YHf2N3 in P-3m1, no. 164
functional: PET-OMAD-S (machine-learned potential)
volume per atom: 12.1 A^3/atom

A15 V3Ir in Pm-3n, no. 223, Ni atom occupying an Ir lattice site, 1 in 8
functional: r2SCAN
average DOS within approximately ±0.4 eV of the Fermi level: 0.789 states/eV per atom

ordered Hf0.5Zr0.25Ti0.25N in C2/m, no. 12
functional: LDA
average DOS within approximately ±0.2 eV of the Fermi level: 0.366 states/eV per atom

SnGeTe3 in P-31m, no. 162, neutral Sn-on-Ge antisite defect, 30-atom cell
functional: HSE06
average DOS within approximately ±0.4 eV of the Fermi level: 0.285 states/eV per atom

α-Cu2V2O7 (010) surface, 5.1 Å film
functional: WC
remark: not the ground state
net magnetization: 0.17 μB per atom

AgSn4 (101) surface in P4/nbm, no. 125, 8.8 Å film
functional: SOGGA
remark: doubtful: it includes the strain energy of another functional's geometry
surface energy σ: 0.59 J/m2

Y4Ru3In in P4/mmm, no. 123, Ge atom occupying an In lattice site, 1 in 4
functional: r2SCAN
average DOS within approximately ±0.4 eV of the Fermi level: 0.530 states/eV per atom

BeCuGaSe3 (010) surface in Cm, no. 8, 3.8 Å film
functional: HSE06
calculated lowest direct bandgap: 2.759 eV